Computed values

## cubic La-Ag-In-Ga compound LaAgInGa(110) slab (F-43m, cubic), slab thickness = 5.0 Å
r²SCAN+rVV10 results
electron affinity: 3.36 eV

## hexagonal Hf2N2Se (P6_3/mmc, hexagonal), point defect Ge_N, sublattice concentration 1/16
rSCAN results
calculated occupied-unoccupied gap: 0.196 eV

## rhombohedral In-Sn compound In5Sn (R32, rhombohedral), neutral point defect V_Sn, 24-atom simulation cell, Sn-rich chemical potentials
MACE-MPA-0 (machine-learned potential) results
energy of formation: 0.27 eV

## monoclinic Fe-Pt-Pd compound Fe5Pt4Pd (P2/m, monoclinic)
HSE12s results
electronic density of states near the Fermi level (within about 0.2 eV): 0.350 states/eV per atom
spin polarisation near the Fermi level: -37.81 %
largest local spin magnetic moment μ_spin: 3.563 μ_B